DFT results

| compound | space group | system | expt. | method | remark | result |
|---|---|---|---|---|---|---|
| lutetium orthotantalate | Pc, #7 | - | - | r2SCAN meta-GGA | - | d_min(Ta–any atom) 1.898 Å |
| GeBi2Te4 | I-4m2, #119 | - | GeBi2Te4 (R-3m): formation enthalpy -149.8 kJ/mol (298 K, EMF) | r2SCAN meta-GGA | doubtful: it includes the strain energy of another functional's geometry | E_f -0.05 eV atom⁻¹ |
| RuNiPt2 | P4/mmm | - | - | revPBE | - | N(E) within ~0.2 eV of E_F 1.519 states/eV per atom; Fermi-surface average of v_F 2.999 10⁵ m/s |
| β-InSe | P63/mmc | - | InSe (γ, R3m): hole mass 0.17 m_e (along c, photoluminescence) | r2SCAN+D3(BJ)-ATM | - | hole eff. mass (directional harmonic avg.) 0.236 mₑ |
| AuInSe2 | P3m1 | - | - | DFT (PBE) | doubtful | lattice parameter c 7.179 Å |
| RhAl2 | Fm-3m, #225 | - | - | MACE-MPA-0 (machine-learned potential) | - | lowest zone-center optical phonon frequency (negative if imaginary) 227.9 1/cm |
| HfZr2VO8 | Amm2, #38 | - | - | DFT (PBEsol) | - | V/N 10.6 Å³/atom |
| Mg3Zn3S5Se | P3m1 | -2.25% uniaxial strain along [11-20], other dimensions held | - | PET-MAD-S 1.6 (machine-learned potential) | - | E_strained − E_unstrained 3.484 meV atom⁻¹; axial stress under uniaxial loading (tensile positive) -2.340 GPa |
| HgSiO3 | C2/m, #12 | - | - | DFT (PBE) | - | calculated band gap E_g 0.56 eV |
| carbon | - | sheet, uniaxial strain of +4.8% in the sheet plane, transverse to the shortest primitive vector, no Poisson relaxation | - | LCBOP (force field) | - | lowest zone-center optical phonon frequency (negative if imaginary) 831.5 1/cm |
| Zr3Si3N8 | P31c, #159 | - | - | PET-OMAD-S (machine-learned potential) | - | lowest zone-center optical phonon frequency (negative if imaginary) 74.24 1/cm |
| Mg2Pb2As3P | R3m, #160 | - | - | DFT (PBEsol) | - | D_calc 5.294 g/cc; nearest-neighbor distance averaged over all atoms 2.597 Å; lattice constant a 4.327 Å; lattice parameter c 41.72 Å; Mg-site bond length averaged over the 4 nearest neighbours 2.582 Å |